amorphous SiO2 with 4.1 × 10¹⁴ F atoms/cm², etch step (*O)SiF3 + HF(g) + NH3(g) → *OH + NH3(g) + SiF4(g) (HF breaking the last Si-O back bond, with NH3 as the proton's relay; once the site has reacted with 2 HF), Si center with bond distances of 1.56, 1.57 and 1.57 Å to F and 1.60 Å to O before reaction, 1.60 Å bond cleaved, 1.45 nm² simulation cell
functional: HSE06-D3(BJ)//r²SCAN+rVV10
remark: r2SCAN+rVV10 missed its lab check on barriers; a barrierless path may exist; a higher saddle may lie on the way; a proton is already shared or passed in the adsorbed state; one patch of a glass that a learned potential made; one site of one small amorphous model; the saddle covers only a later part of the step; the surface is metastable, as it has a lower form
activation barrier (from the adsorbed state): 0.74 eV
overall barrier (largest rise from any state to a later one, desorption included): 1.39 eV